Compound, Symmetry, Case, Functional, Remark, Result, experiment
delta-MoN, P6₃mc, -, optB88-vdW//rev-vdW-DF2, not checked against measurements, ΔEf -0.6 eV/atom, "MoN (phase not stated): formation enthalpy -17 kcal/mol, or -0.369 eV/atom"
"(Sc, F)-codoped HfO₂ in the antipolar Pbca structure (3.12% cation and 1.56% anion substitution, respectively)", -, "zero pressure, one Hf₃₁ScO₆₃F SQS", r2SCAN+rVV10, -, effective coordination of F atoms 2.9; mean bond length at F sites 2.207 Å, -